{"formula": "amorphous indium-zinc oxide (2:1 In:Zn)", "case": "In atom (bonded to 5 O; to 6 O without the defect; 2.35 Å from the defect) at an O vacancy (charge 0; the missing O was bonded to 3 In; nearest metals In at 1.4 Å, In at 2.1 Å, In at 2.4 Å, In at 3.3 Å and In at 3.3 Å)", "xc": "r²SCAN", "remark": "not checked against measurements; a learned potential made the glass; with the core hole its sign may differ", "initial-state In 1s binding-energy shift (relative to its element's mean in the defect-free film) [eV]": 0.23, "initial-state In 1s binding-energy shift (relative to the same atom without the defect) [eV]": 0.40}
{"formula": "a-InGaZnO4 (cooling rate 3 K/ps)", "case": "In atom (bonded to 5 O; to 6 O without the defect; 2.57 Å from the defect) at an O vacancy holding two H (charge +2; as one H on metal and a hydroxyl; the missing O was bonded to 1 In, 1 Ga and 2 Zn; nearest metals Ga at 1.9 Å, Zn at 2.1 Å, Zn at 2.5 Å, In at 2.6 Å and Ga at 3.5 Å)", "xc": "r²SCAN", "remark": "not checked against measurements; a learned potential made the glass; includes a lasting rearrangement of the glass; without the cell's charged background, about 0.2 eV higher per unit of positive charge; with the core hole its sign may differ", "initial-state In 1s binding-energy shift (relative to its element's mean in the defect-free film) [eV]": 0.77, "initial-state In 1s binding-energy shift (relative to the same atom without the defect) [eV]": 0.22}
{"formula": "amorphous In-Ga-Zn oxide (In:Ga:Zn = 1:1:2)", "case": "In atom (bonded to 5 O; to 6 O without the defect; 2.42 Å from the defect) at an O vacancy (charge +2; the missing O was bonded to 1 In, 1 Ga and 2 Zn; nearest metals Zn at 2.4 Å, In at 2.4 Å, Zn at 2.6 Å, Ga at 2.8 Å and Ga at 3.6 Å)", "xc": "r²SCAN", "remark": "not checked against measurements; a learned potential made the glass; includes a lasting rearrangement of the glass; without the cell's charged background, about 0.2 eV higher per unit of positive charge; with the core hole its sign may differ", "initial-state In 1s binding-energy shift (relative to its element's mean in the defect-free film) [eV]": -0.04, "initial-state In 1s binding-energy shift (relative to the same atom without the defect) [eV]": 0.19}
{"formula": "amorphous indium-gallium oxide (1:1 In:Ga)", "case": "In atom (bonded to 6 O; 3.30 Å from the defect) at interstitial H (charge -1; as a hydroxyl; nearest metals Ga at 2.5 Å, In at 2.6 Å, In at 2.8 Å, In at 2.9 Å and In at 3.0 Å)", "xc": "r²SCAN", "remark": "not checked against measurements; a learned potential made the glass; metals trap two of the electrons, and in HSE06 such forms are almost never as stable as charge +1; includes a lasting rearrangement of the glass; without the cell's charged background, about 0.2 eV higher per unit of positive charge; with the core hole its sign may differ", "initial-state In 1s binding-energy shift (relative to its element's mean in the defect-free film) [eV]": -0.18, "initial-state In 1s binding-energy shift (relative to the same atom without the defect) [eV]": -0.07}
{"formula": "a-InGaZnO (In:Ga:Zn = 2:3:1)", "case": "In atom (bonded to 5 O; to 6 O without the defect; 2.64 Å from the defect) at an O vacancy holding one H (charge +1; as H on metal; the missing O was bonded to 1 In, 2 Ga and 1 Zn; nearest metals Ga at 2.0 Å, Ga at 2.2 Å, Zn at 2.2 Å, In at 2.6 Å and Ga at 2.9 Å)", "xc": "r²SCAN", "remark": "not checked against measurements; a learned potential made the glass; includes a lasting rearrangement of the glass; without the cell's charged background, about 0.2 eV higher per unit of positive charge; with the core hole its sign may differ", "initial-state In 1s binding-energy shift (relative to its element's mean in the defect-free film) [eV]": 0.23, "initial-state In 1s binding-energy shift (relative to the same atom without the defect) [eV]": 0.28}
{"formula": "a-InGaZnO (In:Ga:Zn = 4:1:1)", "case": "In atom (bonded to 5 O; 3.14 Å from the defect) at interstitial H (charge +1; as a hydroxyl; nearest metals In at 2.7 Å, In at 2.7 Å, In at 2.8 Å, In at 3.0 Å and In at 3.1 Å)", "xc": "r²SCAN", "remark": "not checked against measurements; a learned potential made the glass; the structure isn't a minimum in HSE06; includes a lasting rearrangement of the glass; without the cell's charged background, about 0.2 eV higher per unit of positive charge; with the core hole its sign may differ", "initial-state In 1s binding-energy shift (relative to its element's mean in the defect-free film) [eV]": 0.21, "initial-state In 1s binding-energy shift (relative to the same atom without the defect) [eV]": 0.04}
{"formula": "a-InGaZnO (In:Ga:Zn = 2:2:1)", "case": "In atom (bonded to 6 O; 2.70 Å from the defect) at interstitial H (charge +1; as a hydroxyl; nearest metals In at 2.5 Å, In at 2.7 Å, In at 2.7 Å, In at 2.7 Å and Zn at 2.7 Å)", "xc": "r²SCAN", "remark": "not checked against measurements; a learned potential made the glass; includes a lasting rearrangement of the glass; without the cell's charged background, about 0.2 eV higher per unit of positive charge; with the core hole its sign may differ", "initial-state In 1s binding-energy shift (relative to its element's mean in the defect-free film) [eV]": -0.30, "initial-state In 1s binding-energy shift (relative to the same atom without the defect) [eV]": -0.15}
{"formula": "amorphous form of In2O3", "case": "In atom (bonded to 6 O; 3.36 Å from the defect) at interstitial H (charge -1; as H on metal; nearest metals In at 1.8 Å, In at 2.0 Å, In at 2.2 Å, In at 3.0 Å and In at 3.4 Å)", "xc": "r²SCAN", "remark": "not checked against measurements; a learned potential made the glass; usually not the lowest form at this charge; includes a lasting rearrangement of the glass; without the cell's charged background, about 0.2 eV higher per unit of positive charge; with the core hole its sign may differ", "initial-state In 1s binding-energy shift (relative to its element's mean in the defect-free film) [eV]": -0.14, "initial-state In 1s binding-energy shift (relative to the same atom without the defect) [eV]": 0.07}